DFT results

Calculations on ScAl2 (P63/mmc) with optB88-vdW yield a density of states N(E) averaged over approximately EF ± 0.4 eV of 0.606 states/eV per atom.

Calculations on Li replacing Mg in CaMgScIn (F-43m) (1 in 8) with r²SCAN yield a density of states N(E) averaged over approximately EF ± 0.4 eV of 0.596 states/eV per atom.

Calculations on Hf2Zr2VN5(100) surface (C2/m) (13.7 Å film) with HSE06 yield a density of states N(E) averaged over approximately EF ± 0.2 eV of 0.159 states/eV per atom, a spin polarization near the Fermi level of -19.46 % and a highest spin magnetic moment among all atomic sites of 2.066 Bohr magnetons.

With PBEsol, we obtain for Se replacing Ag (site 1 of 2) in silver orthothiophosphate (Ag3PS4) (Pmn21) (1 in 12) a net magnetic moment of the simulation cell (spin only) of 1 Bohr magnetons and a highest spin magnetic moment among all atomic sites of 0.226 Bohr magnetons.

Calculations on a neutral Zn antisite on the Pd site in Zr2PdZn2 (P4/mbm) (30-atom cell, from the pure elements) with WC (remark: doubtful: it includes the strain energy of another functional's geometry) yield a formation enthalpy of 0.75 eV.

With r²SCAN, we obtain for Mo2GaC (R3m) a mean atomic volume of 13.1 Å³/atom.

Calculations on BaAgZn2 (R3m) with LDA yield a density of states N(E) averaged over approximately EF ± 0.2 eV of 0.593 states/eV per atom and a Fermi velocity averaged over the Fermi surface of 5.460 10⁵ m/s.

Calculations on a (110) film of MgTiZn2 (about 9 Å thick) with HSE06 yield a calculated band gap of 0.00 eV.

With optB88-vdW, we obtain for Nb replacing Ti in Ti2WAl (Fm-3m) (1 in 16) a density of states N(E) averaged over approximately EF ± 0.4 eV of 0.681 states/eV per atom.

With HSE06, we obtain for Al4N2PAs(11-20) surface (P3m1) (5.3 Å film) an ionization energy of 5.71 eV.

With r²SCAN, we obtain for vanadium replacing Hf in Hf2Pt9Sb (P4/mmm) (1 in 4) an a of 3.994 Å, a cell parameter along the c axis of 12.11 Å, a doped-site bond distance d_avg, averaged over the 12 nearest neighbours of 2.803 Å and a relative change in mean atomic volume of -1.180 %.

Calculations on W3PN2 (R32) with r2SCAN-L yield a density of states N(E) averaged over approximately EF ± 0.4 eV of 0.576 states/eV per atom.